crystal & space group & case & method & remark & result \\
\hline
rhombohedral antimony triselenide & - & electrons in the conduction band & HSE06 + spin-orbit coupling & - & peak τ-scaled power factor σS²/τ at 300 K 2.4 ×10¹⁰ W/(m K² s); peak τ-scaled power factor σS²/τ at 600 K 13 ×10¹⁰ W/(m K² s); peak τ-scaled power factor σS²/τ at 900 K 36 ×10¹⁰ W/(m K² s) \\
bismuth selenite & P2$_1$/c, #14 & electrons in the conduction band & HSE06 & - & peak τ-scaled power factor σS²/τ at 600 K 16 ×10¹⁰ W/(m K² s); peak τ-scaled power factor σS²/τ at 900 K 20 ×10¹⁰ W/(m K² s) \\
Cu$_2$SiO$_3$ & Imm2, #44 & hole-type charge carriers & HSE06 + spin-orbit coupling & - & peak τ-scaled power factor σS²/τ at 300 K 15 ×10¹⁰ W/(m K² s); peak τ-scaled power factor σS²/τ at 600 K 27 ×10¹⁰ W/(m K² s); peak τ-scaled power factor σS²/τ at 900 K 29 ×10¹⁰ W/(m K² s) \\
MgZn4S5 & P3m1 & electrons & r²SCAN + spin-orbit coupling & - & peak τ-scaled power factor σS²/τ at 300 K 1.7 ×10¹⁰ W/(m K² s); peak τ-scaled power factor σS²/τ at 600 K 4.2 ×10¹⁰ W/(m K² s); peak τ-scaled power factor σS²/τ at 900 K 8.3 ×10¹⁰ W/(m K² s) \\
Sb$_4$O$_5$Br$_2$ & P2$_1$/c, #14 & hole-type charge carriers & HSE06 + spin-orbit coupling & - & maximum PF/τ at 300 K with a Seebeck coefficient of at least 100 μV/K in magnitude 11 ×10¹⁰ W/(m K² s) \\
BiCuO$_2$ (bismuth copper oxide) & C2/m, #12 & hole-type charge carriers & HSE06 + spin-orbit coupling & - & peak τ-scaled power factor σS²/τ at 300 K 20 ×10¹⁰ W/(m K² s); peak τ-scaled power factor σS²/τ at 600 K 29 ×10¹⁰ W/(m K² s); peak τ-scaled power factor σS²/τ at 900 K 38 ×10¹⁰ W/(m K² s) \\
W$_3$Se$_2$S$_4$ & P3m1, #156 & hole-type charge carriers & HSE06 + spin-orbit coupling & - & maximum PF/τ at 600 K with a Seebeck coefficient of at least 100 μV/K in magnitude 5.1 ×10¹⁰ W/(m K² s); maximum PF/τ at 900 K with a Seebeck coefficient of at least 100 μV/K in magnitude 8.4 ×10¹⁰ W/(m K² s) \\
alpha-PbO2-type SnO2 & Pbcn & holes & HSE06 + spin-orbit coupling & - & peak τ-scaled power factor σS²/τ at 300 K 36 ×10¹⁰ W/(m K² s); peak τ-scaled power factor σS²/τ at 600 K 48 ×10¹⁰ W/(m K² s); peak τ-scaled power factor σS²/τ at 900 K 49 ×10¹⁰ W/(m K² s) \\
Cu2O3 & Fdd2 & holes & HSE06 + spin-orbit coupling & The holes are so heavy that they may hop rather than move in bands, which the calculation assumes & peak τ-scaled power factor σS²/τ at 300 K 21 ×10¹⁰ W/(m K² s); peak τ-scaled power factor σS²/τ at 600 K 30 ×10¹⁰ W/(m K² s); peak τ-scaled power factor σS²/τ at 900 K 30 ×10¹⁰ W/(m K² s) \\
Bi$_3$In$_5$S$_{12}$ (bismuth indium sulfide) & C2/m, #12 & hole-type charge carriers & HSE06 + spin-orbit coupling & - & peak τ-scaled power factor σS²/τ at 900 K 9.2 ×10¹⁰ W/(m K² s) \\
Ca$_3$AlN$_3$ (calcium aluminum nitride) & P2$_1$/c, #14 & hole-type charge carriers & HSE06 + spin-orbit coupling & - & peak τ-scaled power factor σS²/τ at 300 K 14 ×10¹⁰ W/(m K² s); peak τ-scaled power factor σS²/τ at 600 K 16 ×10¹⁰ W/(m K² s); peak τ-scaled power factor σS²/τ at 900 K 16 ×10¹⁰ W/(m K² s) \\
GeSb$_2$Se$_4$ & R$\bar{3}$m, #166 & electrons in the conduction band & r²SCAN + spin-orbit coupling & The undoped crystal's own electrons and holes change the coefficient by 10 μV/K or more up to 10¹⁹ per cm³ at 600 K and up to 10¹⁹ at 900 K, and the second set's often at heavier doping and lower temperature too. Those values, of which some even have their sign reversed, hang on the gap, and on giving electrons and holes the same relaxation time. r2SCAN usually makes a gap too narrow. HSE06 gives these bands a gap of 0.30 eV & peak τ-scaled power factor σS²/τ at 300 K 16 ×10¹⁰ W/(m K² s); peak τ-scaled power factor σS²/τ at 600 K 50 ×10¹⁰ W/(m K² s); peak τ-scaled power factor σS²/τ at 900 K 84 ×10¹⁰ W/(m K² s) \\
Sb2SiTe4 & R-3m & electrons & HSE06 + spin-orbit coupling & - & maximum PF/τ at 300 K with a Seebeck coefficient of at least 100 μV/K in magnitude 9.5 ×10¹⁰ W/(m K² s) \\
Ba3P4O13 & P-1 & holes & r²SCAN + spin-orbit coupling & The holes are so heavy that they may hop rather than move in bands, which the calculation assumes & peak τ-scaled power factor σS²/τ at 300 K 2.8 ×10¹⁰ W/(m K² s); peak τ-scaled power factor σS²/τ at 600 K 2.9 ×10¹⁰ W/(m K² s); peak τ-scaled power factor σS²/τ at 900 K 3.2 ×10¹⁰ W/(m K² s) \\
CaAu$_2$O$_4$ (calcium gold oxide) & I4$_1$/a, #88 & hole-type charge carriers & HSE06 + spin-orbit coupling & - & peak τ-scaled power factor σS²/τ at 300 K 11 ×10¹⁰ W/(m K² s); peak τ-scaled power factor σS²/τ at 600 K 27 ×10¹⁰ W/(m K² s); peak τ-scaled power factor σS²/τ at 900 K 33 ×10¹⁰ W/(m K² s) \\
AgCu2SbSe4 & I-42m & holes & HSE06 + spin-orbit coupling & - & maximum PF/τ at 300 K with a Seebeck coefficient of at least 100 μV/K in magnitude 6.9 ×10¹⁰ W/(m K² s); maximum PF/τ at 600 K with a Seebeck coefficient of at least 100 μV/K in magnitude 33 ×10¹⁰ W/(m K² s) \\
SnNS & P2$_1$/c, #14 & electrons in the conduction band & r²SCAN + spin-orbit coupling & - & maximum PF/τ at 600 K with a Seebeck coefficient of at least 100 μV/K in magnitude 58 ×10¹⁰ W/(m K² s) \\
AsTe & P$\bar{3}$m1, #164 & hole-type charge carriers & r²SCAN + spin-orbit coupling & The undoped crystal's own electrons and holes change the coefficient by 10 μV/K or more up to 10¹⁹ per cm³ at 300 K, up to 10²⁰ at 600 K and up to 10²⁰ at 900 K, and the second set's often at heavier doping and lower temperature too. Those values, of which some even have their sign reversed, hang on the overlap, and on giving electrons and holes the same relaxation time. r2SCAN can close a real gap & peak τ-scaled power factor σS²/τ at 300 K 9.1 ×10¹⁰ W/(m K² s); peak τ-scaled power factor σS²/τ at 600 K 9.5 ×10¹⁰ W/(m K² s) \\
ordered PbZr$_{0.5}$Ti$_{0.5}$O$_3$ & P4mm, #99 & electrons in the conduction band & HSE06 + spin-orbit coupling & - & maximum PF/τ at 300 K with a Seebeck coefficient of at least 100 μV/K in magnitude 2.4 ×10¹⁰ W/(m K² s); maximum PF/τ at 600 K with a Seebeck coefficient of at least 100 μV/K in magnitude 6.8 ×10¹⁰ W/(m K² s) \\
Sc$_2$GeS$_4$ & Pnma, #62 & electrons in the conduction band & r²SCAN + spin-orbit coupling & - & maximum PF/τ at 300 K with a Seebeck coefficient of at least 100 μV/K in magnitude 11 ×10¹⁰ W/(m K² s) \\
beta-potassium ditelluride & - & electrons in the conduction band & r²SCAN + spin-orbit coupling & The undoped crystal's own electrons and holes change the coefficient by 10 μV/K or more up to 10¹⁸ per cm³ at 900 K, and the second set's often at heavier doping and lower temperature too. Those values hang on the gap, and on giving electrons and holes the same relaxation time. r2SCAN usually makes a gap too narrow. HSE06 gives these bands a gap of 1.19 eV & maximum PF/τ at 600 K with a Seebeck coefficient of at least 100 μV/K in magnitude 7.5 ×10¹⁰ W/(m K² s); maximum PF/τ at 900 K with a Seebeck coefficient of at least 100 μV/K in magnitude 20 ×10¹⁰ W/(m K² s) \\
NZP-type BaZr$_4$(PO$_4$)$_6$ & - & electrons in the conduction band & r²SCAN + spin-orbit coupling & The electrons are so heavy that they may hop rather than move in bands, which the calculation assumes & peak τ-scaled power factor σS²/τ at 600 K 4.2 ×10¹⁰ W/(m K² s); peak τ-scaled power factor σS²/τ at 900 K 4.4 ×10¹⁰ W/(m K² s) \\
ordered Mg$_{0.8}$Cd$_{0.2}$S & P3m1, #156 & electrons in the conduction band & HSE06 + spin-orbit coupling & - & peak τ-scaled power factor σS²/τ at 300 K 1.8 ×10¹⁰ W/(m K² s); peak τ-scaled power factor σS²/τ at 600 K 3.4 ×10¹⁰ W/(m K² s); peak τ-scaled power factor σS²/τ at 900 K 4.9 ×10¹⁰ W/(m K² s) \\
HfAl$_4$C$_4$ (hafnium aluminum carbide) & P$\bar{3}$m1, #164 & hole-type charge carriers & r²SCAN + spin-orbit coupling & The undoped crystal's own electrons and holes change the coefficient by 10 μV/K or more up to 10²¹ per cm³ at 300 K, up to 10²¹ at 600 K and up to 10²¹ at 900 K, and the second set's often at heavier doping and lower temperature too. Those values, of which some even have their sign reversed, hang on the overlap, and on giving electrons and holes the same relaxation time. r2SCAN can close a real gap & peak τ-scaled power factor σS²/τ at 300 K 0.20 ×10¹⁰ W/(m K² s); peak τ-scaled power factor σS²/τ at 600 K 0.57 ×10¹⁰ W/(m K² s); peak τ-scaled power factor σS²/τ at 900 K 0.91 ×10¹⁰ W/(m K² s) \\
LaAuGe (lanthanum gold germanide) & P6$_3$mc, #186 & hole-type charge carriers & r²SCAN + spin-orbit coupling & The undoped crystal's own electrons and holes change the coefficient by 10 μV/K or more up to 10²⁰ per cm³ at 300 K, up to 10²⁰ at 600 K and up to 10²¹ at 900 K, and the second set's often at heavier doping and lower temperature too. Those values, of which some even have their sign reversed, hang on the overlap, and on giving electrons and holes the same relaxation time. r2SCAN can close a real gap & peak τ-scaled power factor σS²/τ at 600 K 2.9 ×10¹⁰ W/(m K² s) \\
rock-salt LaN & Fm-3m & holes & HSE06 + spin-orbit coupling & - & peak τ-scaled power factor σS²/τ at 300 K 21 ×10¹⁰ W/(m K² s); peak τ-scaled power factor σS²/τ at 600 K 69 ×10¹⁰ W/(m K² s); peak τ-scaled power factor σS²/τ at 900 K 130 ×10¹⁰ W/(m K² s) \\
Na$_2$GeS$_3$ & P2$_1$/c, #14 & electrons in the conduction band & HSE06 + spin-orbit coupling & - & peak τ-scaled power factor σS²/τ at 300 K 8.0 ×10¹⁰ W/(m K² s); peak τ-scaled power factor σS²/τ at 600 K 14 ×10¹⁰ W/(m K² s); peak τ-scaled power factor σS²/τ at 900 K 17 ×10¹⁰ W/(m K² s) \\
Sr2ScTaS6 & P21/c & holes & HSE06 + spin-orbit coupling & - & peak τ-scaled power factor σS²/τ at 600 K 16 ×10¹⁰ W/(m K² s); peak τ-scaled power factor σS²/τ at 900 K 29 ×10¹⁰ W/(m K² s) \\
Ba$_2$ZrSnO$_6$ (barium zirconium tin oxide) & Fm$\bar{3}$m, #225 & electrons in the conduction band & HSE06 + spin-orbit coupling & - & maximum PF/τ at 300 K with a Seebeck coefficient of at least 100 μV/K in magnitude 8.2 ×10¹⁰ W/(m K² s); maximum PF/τ at 600 K with a Seebeck coefficient of at least 100 μV/K in magnitude 28 ×10¹⁰ W/(m K² s) \\
tungsten telluride & P$\bar{6}$m2, #187 & hole-type charge carriers & r²SCAN + spin-orbit coupling & The undoped crystal's own electrons and holes change the coefficient by 10 μV/K or more up to 10¹⁹ per cm³ at 900 K, and the second set's often at heavier doping and lower temperature too. Those values hang on the gap, and on giving electrons and holes the same relaxation time. r2SCAN usually makes a gap too narrow. HSE06 gives these bands a gap of 0.97 eV & peak τ-scaled power factor σS²/τ at 300 K 6.0 ×10¹⁰ W/(m K² s); peak τ-scaled power factor σS²/τ at 600 K 13 ×10¹⁰ W/(m K² s); peak τ-scaled power factor σS²/τ at 900 K 21 ×10¹⁰ W/(m K² s) \\
Bi$_2$Sn$_5$S$_8$ (bismuth tin sulfide) & P$\bar{3}$m1, #164 & hole-type charge carriers & r²SCAN + spin-orbit coupling & The undoped crystal's own electrons and holes change the coefficient by 10 μV/K or more up to 10²⁰ per cm³ at 300 K, up to 10²⁰ at 600 K and up to 10²⁰ at 900 K, and the second set's often at heavier doping and lower temperature too. Those values hang on the overlap, and on giving electrons and holes the same relaxation time. r2SCAN can close a real gap. HSE06 gives these bands no gap & peak τ-scaled power factor σS²/τ at 300 K 4.0 ×10¹⁰ W/(m K² s); peak τ-scaled power factor σS²/τ at 600 K 8.8 ×10¹⁰ W/(m K² s); peak τ-scaled power factor σS²/τ at 900 K 16 ×10¹⁰ W/(m K² s) \\
calciotantite (CaTa$_4$O$_{11}$) & - & hole-type charge carriers & r²SCAN + spin-orbit coupling & - & peak τ-scaled power factor σS²/τ at 600 K 18 ×10¹⁰ W/(m K² s) \\